Simulation summary

Compound; Symmetry; System; Method; Lattice thermal conductivity (a) [W/(m K)]; Lattice thermal conductivity (b) [W/(m K)]; Lattice thermal conductivity (c) [W/(m K)]
SrMn2As2; I4/mmm, #139; temp. 600 K; r2SCAN meta-GGA; 1.8; 1.8; 0.85